First-principles data

At the HSE06 level, Al<sub>2</sub>BiLaO<sub>6</sub> (Pmc2<sub>1</sub>) shows a computed direct gap E<sub>g</sub>^dir of 5.12 eV and a density of 7.56 g/cm3.

According to r2SCAN+rVV10, NbCu<sub>2</sub>CsSe<sub>2</sub>S<sub>2</sub> (Cc) has a density of 4.62 g/cm3 and a cohesive energy of the solid of 4.37 eV/atom.

According to r2SCAN, Zn<sub>15</sub>NiSi<sub>16</sub>P<sub>32</sub> (P2) has a net spin moment of 0.00 μB per atom.

At the HSE06 level, VLuLaO<sub>5</sub> (Pnma) shows a highest magnetic moment on any atom of 0.71 μB, a saturation magnetisation μ_0M_s of 0.00 T and an energy advantage of parallel spin alignment over the best alternative arrangement of -10 meV per magnetic atom.

At the r2SCAN level, TiGeO<sub>4</sub> (Pmn2<sub>1</sub>) shows an energy above the convex hull of competing phases of 11 meV per atom.

At the r2SCAN level, AlGaRh<sub>2</sub> (P4/mmm) shows a formation energy per atom of -0.94 eV/atom.

According to r2SCAN, Os3Ir (Pmmn) has a modulus of rigidity of 249 GPa and an elastic modulus of 624 GPa.

According to r2SCAN+rVV10, AgSr<sub>24</sub>Si<sub>7</sub>O<sub>8</sub> (Pm) has a modulus of rigidity of 36 GPa and an elastic modulus of 87 GPa.